DFT results

According to LDA on r2SCAN+rVV10 geometries, a t-ZrO2 (110) slab in vacuum (P42/nmc, 6 cation layers) (hkl in the 3.6 × 3.6 × 5.2 Å cell setting, 1 HF/26 Å² adsorbed on each face) (remark: not checked against measurements; it may have no barrier to the lower form; only metastable) has a γ_surf (mean of both faces, relative to the crystal and free HF at 0 K) of 0.5 J m-2, a ΔE vs. bulk m-phase (P21/c) and free HF at 0 K of 205.4 meV per cation and an adsorption energy per HF relative to the bare film (negative if favorable) of -2.649 eV. According to transition-state theory on r2SCAN+rVV10 (no better than guessing on published processes), the initial uptake of tricarbonyl(trimethylenemethane)ruthenium after the inhibitor aniline (100 Pa; a full layer wherever it stays) on clean Ru(0001) vs. amorphous Al2O3 with 7.2 OH/nm² (precursor partial pressure 10 Pa) (remark: this method missed its lab check on sticking probabilities; first steps on ideal surfaces, not a film's selectivity; one patch of a glass that a learned potential made; the limits are for a further step that takes 1 s or no time; the slab has a lower form; this approach missed its lab check on selectivity; uptake on Ru(0001) may be too high) has a lower bound on the base-10 logarithm of the uptake rate on Ru(0001) relative to Al2O3 at 150 °C of 8.6 and an orders of magnitude by which uptake on Ru(0001) is faster than on Al2O3 at 150 °C, upper limit of 10.9. At the optB88-vdW//r2SCAN+rVV10 level, the reaction Ru(tmm)(CO)3 → Ru(tmm)(CO)2* + CO (Ru(tmm)(CO)3 = tricarbonyl(trimethylenemethane)ruthenium) on disordered RuO2 layer on Ru(0001), with 3.8 OH per nm² (a model of ruthenium's native oxide) (1.57 nm² cell) (remark: r2SCAN+rVV10 missed its lab check on barriers; its electronic state is in doubt; one patch of a glass that a learned potential made; other bonds change too) shows an energy of the transition state with respect to the separated reactants of 0.29 eV. At the LC-ωPBE-D3(BJ)/SMD//B3LYP-D4 with no outer waters level, the aqueous equilibrium [B(OH)3] + H4SiO4 ⇌ [B(H3SiO4)(OH)2] + H2O (ligand, in any protonation state: silicate) (remark: not checked against measurements, and ωB97M-V/SMD's mean absolute error on binding constants is 8.1 log units) shows a base-10 logarithm of the equilibrium constant at 25 °C of -1.6.